Crystal  Space group  Theory  V/N [Å3/atom]
Ag2ZnGeS2Se2  Fmm2  PBEsol  22.5
Ca3AgMg2  P4/mmm  PBEsol  28.0
RePd2  Cmcm  PBEsol  14.3
Y2PdGa  Amm2  SCAN  22.8